DFT-r2SCAN gives LuAl₂Si₂ (No. 164) a ρ_calc of 4.93 g cm⁻³, a decomposition energy ΔEd (compound minus competing phases) of 24 meV/atom, a cohesive energy of 4.52 eV atom⁻¹ and an electronic density of states at the Fermi level N(EF) of 0.27 per eV per atom.
DFT-r2SCAN predicts that LiMgPd₂Sb₂ (No. 115) has a V/N of 20.2 Å³ per atom.
DFT-r2SCAN predicts that CuBe₃BS₅ (No. 20) has a magnetization M of 0.00 μ_B/atom.
Boltzmann equation in PET-MAD, on a structure that the potential relaxed and DFT didn't predicts that half-Heusler VRuSb (temperature: 300) has a relative weight of the Wigner coherence term in κ_lat at 300 K (BTE with an ML interatomic potential) of 1 %, a Γ_4ph/Γ_total of heat-carrying modes (300 K, BTE, ML potential) of 8 % and a phonon MFP at 50% of cumulative κL at 300 K from the Boltzmann transport equation with an MLIP of 41.0 nm.
phonons alone in r2SCAN, at 300 K gives MgTiB4 (P6/mmm) an electronic mean free path ℓ at T = 300 K calculated with r²SCAN of 29.7 nm.
r2SCAN's bands fitted to HSE06's (with spin-orbit coupling) predicts that ordered LaIn₀.₅Al₀.₅H₆ (No. 148) (temperature: 300, bands: hse06, carriers: holes, doping: 19) has an Eg used (HSE06+SOC) of 2.74 eV.
DFT-HSE06 predicts that RbIBr₂ (No. 62) has a calculated band gap of 3.02 eV.
an optimally tuned hybrid (PBE-based) gives LiScIn₂F₆ (No. 225) a SR exact-exchange weight from optimal tuning of 58.6 % and a spatial spread of the Wannier orbital on which the hybrid functional is tuned of 1.98 Å².